First-principles data

compound; case; functional; remark; log10 of the uptake rate ratio of Ru(0001) to SiO2 at 150 °C
clean Ru(0001) vs. amorphous SiO2 with 4.1 OH/nm²; "initial uptake of tricarbonyl(trimethylenemethane)ruthenium after the inhibitor butanal (100 Pa; a full layer wherever it stays), precursor at 10 Pa"; transition-state theory on optB88-vdW//r2SCAN+rVV10 (no better than guessing on published processes); "r2SCAN+rVV10 missed its lab check on sticking probabilities; first steps on ideal surfaces, not a film's selectivity; one patch of a glass that a learned potential made; the reference surface relaxed to a lower form; the slab has a lower form; this approach missed its lab check on selectivity; uptake on Ru(0001) may be too high"; -4.7